formula & symmetry & case & theory & remark & result \\
\hline
CaSc$_{4}$O$_{6}$ & Cmcm, orthorhombic & - & DFT-r2SCAN & - & E$_{form}$ -3.5 eV atom⁻¹ \\
(112)-oriented Hf$_{2}$Ag surface & I4/mcm, tetragonal & - & r2SCAN+rVV10 & - & γ$_{surf}$ 1.8 J m⁻² \\
Ta$_{11}$ReSi$_{24}$ & C2, monoclinic & - & DFT-r2SCAN & - & average volume per atom 14 A^3/atom \\
TbNi2In & Pmma & - & DFT-r2SCAN & - & average volume per atom 18 A^3/atom \\
(010)-oriented wurtzite-stannite Ag$_{2}$HgSnSe$_{4}$ surface & - & - & r2SCAN+rVV10 & - & ionization potential 5.3 eV \\
ZrTi4N6 & Cmcm & - & DFT-PBEsol & - & calculated bandgap energy 0.0 eV \\
Ca5Al2Sb6 & Pbam & (041) surface & the study of adsorption in HSE06+D4 (starting from r2SCAN+rVV10's structures) & - & adsorption energy of hydrogen from HSE06 with the D4 dispersion correction -0.57 eV \\
CoTeO$_{3}$ & Pnma, orthorhombic & - & r2SCAN+U & - & E$_{form}$ -1.2 eV atom⁻¹ \\
ZnBe2Te3 & Cc & start: r²SCAN & GW (G0W0@r2SCAN) & - & calculated bandgap energy 3.2 eV \\
Cu$_{7}$Ge & Fm$\bar{3}$m, cubic & point defect $\mathrm{Cl_{i}}$ & DFT-r2SCAN & sensitive to the k-mesh & single-atom chlorine binding energy in the host -3.47 eV \\
Ca3Ni4Si4 & I-43m & - & DFT-r2SCAN & - & ρ 4.25 g/cm^3; energy above the convex hull of competing phases 8 meV per atom; cohesive energy (E$_{coh}$) 4.57 eV atom⁻¹; DOS at E$_{F}$ 0.60 per eV per atom \\
Fe$_{5}$Co$_{6}$Al & Immm, orthorhombic & - & RPBE & on (001) & double-layer capacitance (RPBE) 19.5 μF/cm²; DFT-RPBE potential of zero charge (pzc) -0.16 V \\
RbCdGeAs$_{2}$ & P$\bar{1}$, triclinic & - & DD-r2SCANH with spin-orbit coupling & - & calculated bandgap energy 1.5 eV \\
quadruple perovskite YCu$_{3}$Fe$_{4}$O$_{12}$ & Im$\bar{3}$, cubic & - & DFT-r2SCAN & - & E$_{form}$ -1.6 eV atom⁻¹ \\
Cu2HgIn2S5 & C2221 & - & r2SCAN+rVV10 & - & ρ 5.47 g/cm^3; energy above the convex hull of competing phases 9 meV per atom; cohesive energy (E$_{coh}$) 3.51 eV atom⁻¹ \\
Bi$_{2}$Si$_{2}$O$_{7}$ & C2/m, monoclinic & point defect $\mathrm{Zn_{i}}$ & the study of a defect (r2SCAN, against HSE06's band edges) & - & mid-gap defect formation energy in the most favourable chemical-potential limit 0.94 eV; ΔE$_{f}$ of the interstitial (E$_{F}$ at mid-gap, μ of the pure element) -0.08 eV \\
Mg$_{6}$Cu$_{2}$In & P$\bar{6}$2m, hexagonal & - & DFT-r2SCAN & - & bulk elastic modulus 54 GPa \\
YGe$_{3}$ & Pm$\bar{3}$m, cubic & - & DFT-r2SCAN & - & E$_{form}$ -0.3 eV atom⁻¹ \\
Zr2CH & P3m1 & no spin & DFT-r2SCAN & - & E$_{form}$ -0.8 eV atom⁻¹ \\
CaNi$_{5}$Si$_{3}$ & Cmcm, orthorhombic & - & DFT-r2SCAN & +3.33 eV on another face & r2SCAN adsorption energy of C relative to that of O 3.12 eV \\
LaAgOSe & P4/nmm, tetragonal & - & DFT-r2SCAN & - & average volume per atom 20 A^3/atom \\
Cs$_{2}$Au$_{3}$Sn$_{2}$ & P2$_{1}$/c, monoclinic & - & DFT-r2SCAN & - & E$_{form}$ -0.4 eV atom⁻¹ \\
Y16Al15TiO48 & P-1 & (211) surface & DFT-r2SCAN & - & γ$_{surf}$ 1.8 J m⁻² \\
Y3Sn5 & Fdd2 & - & DFT-r2SCAN & - & average volume per atom 27 A^3/atom \\
Mn8FeNi9Al18 & C2/m & (110) surface & DFT-r2SCAN & - & γ$_{surf}$ 1.9 J m⁻² \\
N$_{3}$SeS$_{4}$Cl$_{5}$ & P2$_{1}$/c, monoclinic & - & r2SCAN+rVV10 & - & bulk elastic modulus 15 GPa \\
Th$_{2}$Cu$_{2}$Sn & P4/mbm, tetragonal & - & DFT-r2SCAN & - & magnetic moment per atom 0.0 μ_B/atom \\
YCuSi$_{2}$ & Cmcm, orthorhombic & - & DFT-r2SCAN & - & rigidity modulus 70 GPa; Young's modulus 174 GPa \\
m-Co$_{4}$Al$_{13}$ & C2/m, monoclinic & - & r2SCAN, from the Fermi surface & - & average plasma frequency 2.24 eV \\
HgCd$_{5}$O$_{6}$ & C2/m, monoclinic & - & DFT-r2SCAN & - & elongation of the crystal's equilibrium form 1.02; flatness of the Wulff construction 1.04; average surface energy of the equilibrium crystal shape 0.68 J m⁻²; nanoparticle formation energy (size 5 nm) -1.001 eV atom⁻¹; degree of sphericity of the equilibrium crystal habit 0.82 \\
TbBi2O4Br & P4/mmm & - & r2SCAN+D4 & - & rigidity modulus 44 GPa; Young's modulus 111 GPa \\
(110)-oriented InAs surface & - & - & RPBE & relaxed again to a volume 9% larger than its try's & DFT (RPBE) adsorption energy for H* 0.61 eV \\